formula, space group, system, functional, remark, Fermi-surface average of vF [10⁵ m/s]
ordered Si₀.₅Sn₀.₅, "P6₃/mmc, #194", -, revPBE, doubtful, 9.774
MgGePBi, R3m, -, r2SCAN, -, 7.759
Li₂TlAl, "Fm3̄m, #225", -, PBE, doubtful, 12.16
TiNbRu₂, "Fm3̄m, #225", under 5 GPa, r2SCAN, -, 3.649